Simulation summary

hydroxylated monoclinic HfO2(-111), with 2.3 terminal OH and 2.3 bridging OH per nm², then modified (OH replaced by Cl: 3.1 per nm²), recoil ejection of Cl from the surface, kick along the outward normal to the Cl atom, which has 2 Cl-Hf bonds to the surface and lies 0.28 Å below the highest atom, 1.31 nm² cell at 0 K
functional: r2SCAN molecular dynamics
remark: not checked against measurements
estimated kinetic energy remaining in the outward motion of Cl once free of the surface, given a recoil of 8.26 eV: 1.85 eV

pristine TiN(100) after an uptake of 2.8 Cl atoms nm⁻², recoil ejection of Cl from the surface, topmost Cl, bonded to 1 surface Ti atom, initial velocity along the outward normal, 0.71 nm² supercell, T = 0 K
functional: r2SCAN molecular dynamics
remark: not checked against measurements
estimated kinetic energy remaining in the outward motion of Cl once free of the surface, given a recoil of 6.37 eV: 2.10 eV

initially bare W(110), then modified (added Cl: 7.1 per nm²), recoil ejection of Cl from the surface, kick along the outward normal to the Cl atom, which has 3 Cl-W bonds to the surface and is outermost, 0.85 nm² cell at 0 K
functional: r2SCAN molecular dynamics
remark: not checked against measurements
estimated kinetic energy remaining in the outward motion of Cl once free of the surface, given a recoil of 5.921 eV: 1.81 eV

Si(111), with one H on each top Si atom, then modified (added HCl: 0.9 per nm²), recoil ejection of Cl from the surface, kick along the outward normal to the Cl atom, which has 1 Cl-Si bond to the surface and lies 0.15 Å below the highest atom, 1.15 nm² cell at 0 K
functional: r2SCAN molecular dynamics
remark: not checked against measurements
estimated kinetic energy remaining in the outward motion of Cl once free of the surface, given a recoil of 4.902 eV: 0.16 eV
estimated kinetic energy remaining in the outward motion of Cl once free of the surface, given a recoil of 6.13 eV: 1.57 eV